With SevenNet-0+D3(BJ) (machine-learned potential), we obtain for Li4GeS2O2 (Cmcm, #63) a formation enthalpy of -1.54 eV atom⁻¹.
With r2SCAN, we obtain for C substituting for N (next to 2 Al and 4 Ga) in Al2GaN3 (I4/mmm) (1 in 15) (remark: doubtful: it includes the strain energy of another functional's geometry) a substitution energy of 4.00 eV.